Computed values

| Crystal | Space group | Method | Computed band gap [eV] |
|---|---|---|---|
| Na2TlAgF6 | R3, #146 | HSE06 hybrid DFT | 3.27 |